First-principles data

Formula, Space group, System, measured, Functional, Remark, Result
LaHf2Cd3In6, C2/m, -, -, r²SCAN, -, atomic volume 23 Å³/atom
Zn4SeS2Te, Cm, -, -, GGA-PBEsol, -, conduction-band effective mass 0.13 m₀
SrCaNi2C2, Fmmm, -, -, revTPSS, -, density of states N(E) averaged over approximately E_F ± 0.4 eV 0.445 states/eV per atom
Nb2N, P42/mnm, -, Nb2N (phase not stated): density = 8.08 g/cm³, r²SCAN, -, D_calc 8.081 g/cc; nearest-neighbor distance averaged over all atoms 2.098 angstrom; a-axis lattice constant 5.156 angstrom; lattice parameter c 3.089 angstrom; average nearest-neighbor distance at the 3-coordinate Nb site 2.157 angstrom
Mg5AsP7, Cm, -, -, r²SCAN, -, lowest Γ-point phonon frequency excluding acoustic modes (imaginary reported as negative) 75.20 1/cm
NaSbSe2, R-3m, biaxially strained by +1.5% in the (11-20) plane, "unstrained NaSbSe2 (β, NaCl type, high-temperature modification, Fm-3m): density = 4.73 g/cm³ (X-ray density)", HSE, -, lattice parameter c 21.48 angstrom; D_calc 4.763 g/cc; nearest-neighbor distance averaged over all atoms 2.928 angstrom; shortest center-to-vertex distance in the Na coordination polyhedron 3.060 angstrom; longest Na–X distance (X = first-shell neighbor) 3.108 angstrom; relative change in the (11-20) interplanar spacing -0.783 %
fct FePt, -, external pressure of 3 GPa, -, HSE, -, lowest Γ-point phonon frequency excluding acoustic modes (imaginary reported as negative) 168.9 1/cm
BaIn2O2, I41/amd, -, -, HSE, -, atomic volume 24 Å³/atom
CrCu3Te3Se, R3m, -, -, HISS, -, atomic volume 26 Å³/atom
CsZnSb, P-6m2, -, -, GW (G0W0 from HSE06), -, calculated bandgap energy 1.3 eV
NiAuIn, F-43m, -, -, GGA-PBEsol, -, incompressibility 121 GPa
Ba2ZrMnO6, Fm-3m, -, -, r2SCAN+rVV10, not the ground state, formation enthalpy -3.2 eV per atom
Ba2ZrTiO6, Fm-3m, -, -, MACE-MPA-0 (machine-learned potential), -, formation enthalpy -3.3 eV per atom
Sc3RuAg2, P4/mmm, uniaxial strain ε = -1% along [001], -, HSE, -, "density of states N(E) averaged over approximately E_F ± 0.2 eV 0.502 states/eV per atom; elastic strain energy 0.899 meV atom⁻¹; σ (uniaxial, tension positive) -0.973 GPa"
BaMgC2O6, R-3, -, -, BLYP, -, lowest Γ-point phonon frequency excluding acoustic modes (imaginary reported as negative) 50.39 1/cm
AlGa3SiO8, Cm, -, -, MACE-MPA-0 (machine-learned potential), -, S-wave velocity of the polycrystalline material 4.301 km s⁻¹; elastic Debye temperature θ_D 650.7 K
AgAlTe2, R-3m, -, -, LDA (VWN), -, density of states N(E) averaged over approximately E_F ± 0.2 eV 0.386 states/eV per atom; ⟨v_F⟩ 5.601 10⁵ m/s
NaGeAs, R3m, -, -, MS2, -, atomic volume 23 Å³/atom
Na2Al2SeS3, P1, -, -, r²SCAN, -, formation enthalpy -1.4 eV per atom
MgSbAs, Pna21, -, -, GGA-PBEsol, -, conduction-band effective mass 0.43 m₀
Sr2CaInO, P4/mmm, -, -, HSE, -, Voigt–Reuss–Hill shear modulus 32.41 GPa; aggregate Young's modulus Y (VRH) 77.74 GPa; C11 68.92 GPa; C12 18.49 GPa; C13 33.00 GPa; C33 91.12 GPa
rocksalt BaO, Fm-3m, "+1.5% shear, axes [001] and [110]", -, r²SCAN, -, lowest Γ-point phonon frequency excluding acoustic modes (imaginary reported as negative) 104.0 1/cm
TiV2Ga3, Cmmm, -, -, HSE, -, calculated bandgap energy 0.0 eV
CuAl2, P21/m, -, "CuAl2 (θ, tetragonal, I4/mcm): density = 4.34 g/cm³", r²SCAN, -, D_calc 4.585 g/cc; nearest-neighbor distance averaged over all atoms 2.583 angstrom; a-axis lattice constant 4.587 angstrom; b 2.815 angstrom; lattice parameter c 6.593 angstrom; β angle of the conventional unit cell 90.93 deg